Interstitial Fe in C (space group Fd-3m) (charge +2) was studied in hybrid DFT (HSE06) (remark: from a small supercell, whose images affect the defect strongly), where its smallest eigenvalue of the on-site force-constant matrix of Fe equals 55.9 eV/Å², its middle eigenvalue of the on-site force-constant matrix of Fe equals 56.5 eV/Å² and its largest eigenvalue of the on-site force-constant matrix of Fe equals 56.5 eV/Å².